Within DFT (PBE), alpha-tungsten monoboride (space group I4₁/amd) is found to have a near-Fermi-level density of states (DOS, window half-width ≈ 0.2 eV) of 0.309 states/eV per atom.
Within hybrid DFT (HSE06), trigonal TlGaSSe (space group P3m1) is found to have a calculated lowest direct band-gap energy E_dir of 0.787 eV.